[PET-OMat-S (machine-learned potential)] orthorhombic Nb2Sn3 in Cmce: mean atomic volume = 22 A^3/atom
[PET-OMAD-S (machine-learned potential)] tetragonal Rh2PtIn in I4/mmm: mean atomic volume = 15 A^3/atom
[r2SCAN] monoclinic Sr5CaO6 in C2/m: mean atomic volume = 17 A^3/atom
[HSE06] Ag4In2SbAsSe8 in Cm: mean atomic volume = 28 A^3/atom